Simulation summary

Calculations on the recoil ejection of Si(NH2) from the surface of β-Si3N4(0001) with 6.0 NH2 and 6.0 NH per nm² (kick along the outward normal to the group Si(NH2) as a whole, which has 3 Si-N bonds to the surface and whose Si lies 2.27 Å below the highest atom, 1.50 nm² cell at 0 K) with RPBE on r2SCAN geometries (remark: not checked against measurements) yield a frozen-atom removal energy (to take neutral Si(NH2) far away with every atom frozen) of 11.32 eV.
With optB88-vdW//rev-vdW-DF2, we obtain for the reaction Si3H8* → SiH3SiHSiH3* + H* on Si-terminated tetragonal MoSi2(112) precovered with 16.9 Si per nm² (1.24 nm² cell) (remark: the same calculation in rev-vdW-DF2 missed its lab check on clean surfaces' barriers; the layer has a lower arrangement that the search missed; the surface itself rearranges; counts from the reactant's rearranged layer) an energy of the transition state relative to the gas-phase reactant of -0.32 eV.